First-principles data

## ZnO:F (P63mc, [F] = 2.6×10²¹ cm⁻³, 6.25% of O sites), periodic dopants in charge state q = 0, undoped lattice parameters from r2SCAN, w/o SOC
LAK on r²SCAN geometries results
remark: the same calculation in HSE06 missed its lab check
calculated Δ(E_C − E_V) on doping for the host-like band edges: -0.178 eV

## tetragonal Hf0.5Zr0.5O2 (P42/nmc), coherent with the (001) plane of the polar phase at -1% biaxial strain, in its own most stable orientation, one SQS supercell (Hf16Zr16O64)
r²SCAN+rVV10 results
remark: this method missed its lab check
mean static k value at fixed strain: 50.9
out-of-plane static dielectric constant (constant strain, c axis in plane): 72.1
smallest principal value of ε_r^S (static): 17.5
intermediate principal clamped static permittivity ε^S: 63.0
maximum principal value of the clamped static dielectric tensor (constant strain): 72.2